A substitutional Li impurity at the Ga site (Li_Ga) in GaN (charge -2, C3v symmetry, local vibrational mode: the 5th highest of 7, mostly of atoms other than the defect's Li, in a phonon gap) was studied in r2SCAN meta-GGA (remark: its lab check passed, but had no case like this), where its vibrational frequency in the harmonic approximation equals 500 cm-1, its vibrational frequency in the harmonic approximation with lithium-6 rather than lithium-7 in the defect centre equals 500 cm-1 and its harmonic wavenumber after ¹⁴N → ¹⁵N isotope substitution at an N site 2.03 Å from the defect Li atom equals 492 cm-1.
The band of the Si-F stretch of F bonded to Si (one mode per cell) at the reacting site before the step F* + SiF3* → SiF4 (earlier: SiF4 dissociates at its bond to F) on Mo(110) with no preadsorbed species (supercell cross-section 1.1 nm²) was studied in rev-vdW-DF2, where its bond length averaged over the stretching bonds equals 1.605 Å.
A C atom (bonded to 1 F at 1.43 Å and 3 Si at 1.90 to 1.96 Å; bonded to the added F; 0.9 Å into the 4H-SiC from the interface at the C face (000-1) of 4H-SiC) at a C dangling bond (backed by three Si) with added F (charge 0; 0.2 Å into the 4H-SiC from the interface at the C face (000-1) of 4H-SiC) in a stack of nitrided SiO2 on the polar faces of 4H-SiC was studied in PBEsol ΔSCF on HSE06 geometries (remark: atoms' shifts narrowly missed their lab check; one small model of the interface), where its C 1s binding energy shift with respect to the average in the interior of defect-free 4H-SiC equals 2.43 eV, its initial-state contribution to the C 1s core-level shift relative to the mean line position inside defect-free 4H-SiC equals 2.14 eV and its C 1s CLS, final-state part (ref. mean line inside defect-free 4H-SiC) equals 0.29 eV.
the Al(CH₃)ClI* → Al(CH₃)Cl* + I* step on the (001) face of Al/Cu-terminated η2-CuAl, indexed with b < c < a was studied in harmonic transition-state theory on r2SCAN+rVV10//rev-vdW-DF2 (remark: the same calculation in rev-vdW-DF2 missed its lab check on barriers), where its log10(k1/s⁻¹), forward step, T = 200 °C equals 7.1, its log10(k1/s⁻¹), forward step, T = 300 °C equals 8.1, its log10(k1/s⁻¹), forward step, T = 400 °C equals 8.8, its log10 of the site-normalized backward rate constant in s⁻¹ at unit coverages, 300 °C equals 9.6 and its log10 of the reactive sticking coefficient at 300 °C equals 0.0.
the aqueous HO₂⁻ etch step that breaks the W-O bond of the WO₃ model cluster WO₂(OH)-OWO₂OH but not the etchant's O-O bond (1 M etchant, 3 more waters treated explicitly, bond from the metal to the incoming group forms first) was studied in ωB97M-V/C-PCM//B3LYP-D4 (remark: this method missed its lab check; includes the metal's uptake of water; the metal may hold too few waters; forms with a further bridge, which can be much lower, were left out), where its Gibbs energy change ΔG for forming the prereaction complex from the separated reactants at 25 °C equals -157.3 kJ/mol, its first transition-state free energy referenced to the reactants at infinite separation (tungsten–oxygen bond formation, 25 °C) equals -150.9 kJ/mol, its G_rel of the intermediate after coordination of a new non-water ligand to the metal and before bond cleavage (25 °C, reference: separated reactants) equals -142.7 kJ/mol, its Gibbs energy at 25 °C of the second transition state, where the tungsten–oxygen bond breaks, referenced to infinitely separated reactants equals -108.6 kJ/mol and its Gibbs energy ΔG of the post-reactive complex relative to the reactants at infinite separation (25 °C) equals -125.9 kJ/mol.
Within ωB97X-D3(BJ), the transition state of the gas-phase protolysis Ru(Me-amd)2(CO)2 + CH3OH → Ru(Me-amd)(CH3O)(CO)2 + HMe-amd (singlet path; HMe-amd: N,N'-dimethylacetamidine, Me-amd: N,N'-dimethylacetamidinate) is found to have an abs(ν_imag) of 126 cm-1 and a sum of Hirshfeld atomic charges Σq over the fragment from reactant 1 of 0.07 e.
A Cl atom (in Cl5W; bonded to W; Cl-W 2.27 Å; one of 3 alike) of reacted WCl6 (split into Cl5W (on Hf and O) and Cl (on Hf)) on OH-terminated amorphous HfO₂ (6.7 OH nm⁻²) (adsorbate coverage of 0.84 per nm²) was studied in HSE06 ΔSCF on r2SCAN+rVV10 geometries (remark: not checked against measurements; one small patch, and a learned potential made the glass; other products may be lower; less sure, as electrons probably drifted into a level that the hole pulls down), where its ΔBE(Cl 2p3/2) vs. Cl bonded to W in WCl₆(g) equals -1.41 eV.
Within r2SCAN with HSE06 band edges, interstitial Cu in PbZrO3 (Pbam) (remark: a lower state may be missing; a further charge may be stable; the carriers may be the host's own) is found to have a highest thermodynamically stable charge state of 3 e and a lower end of the stable charge-state range of -1 e.
RuCp2 adsorbed on bare diamond(100), with symmetric dimers (2×1) (coverage 0.99 per nm², reacted: split into RuC10H8 (on C) and 2 × H (on C), 2 C-H bonds opened) was studied in RPBE-D3//r2SCAN+rVV10 (remark: the same calculation in r2SCAN+rVV10 missed its lab check; other products may be lower), where its adsorption energy of the reacted state relative to the gas-phase molecule (negative if exothermic) equals -6.16 eV.
The band of the rock of CH2 bonded to two C (the highest in wavenumber of 5 such; one mode per cell) at the reacting site after the step O-H* + Ir(EtCp)(cod) → O-Ir(cod)* + EtCpH (cod = 1,5-cyclooctadiene) on α-cristobalite SiO2(101) with 4.9 single silanols per nm² (1.6 nm² cell) was studied in r2SCAN+rVV10 (remark: the product may have lower forms), where its relative contribution of the named vibration to the band equals 35 %.
Within r2SCAN molecular dynamics, the recoil ejection of SiI from the surface of I-modified (100) Si (2×1 reconstruction, starting termination of one H per dimer atom, 0.8 I-for-H substitutions per nm²) (single trajectory, recoil energy 33.0 eV, whole SiI group kicked along the outward surface normal, 3 Si–Si bonds to the surface, group's Si atom 2.29 Å below the topmost atom, 1.18 nm² cell, 0 K) is found to have a restoring force on the SiI group at t = 8.33 fs of 3.35 eV/Å, a restoring force on the SiI group at t = 16.8 fs of 4.50 eV/Å, a restoring force on the SiI group at t = 25.36 fs of 3.30 eV/Å, a restoring force on the SiI group at t = 34.02 fs of 2.27 eV/Å, a restoring force on the SiI group at t = 42.8 fs of 1.80 eV/Å and a restoring force on the SiI group at t = 51.72 fs of 1.67 eV/Å.
a regular Si-O bond near the interface of Si4O5N2 on Si(001) (1.4 Å into the amorphous Si4O5N2 from interface 1, total charge 0, reaction: among the atoms of Si-O + HF, a step that breaks F-H and forms Si-F and O-H) was studied in HISS (remark: one path at one site in one model; not checked against measurements), where its energy of the final state relative to the initial state equals 0.49 eV.